DFT results

- MnHf3 (Immm): DFT-r2SCAN real part ε1 of the complex permittivity for 633 nm light 7.3, ε″(633 nm) 23
- Fe5DyP3 (Pnma): DFT-r2SCAN net magnetic moment excluding 4f moments 0.00 μB per formula unit